At the rev-vdW-DF2 level, rubidium dibromoiodide (RbIBr2) (P63/mmc) shows a V/N of 54 Å3/atom.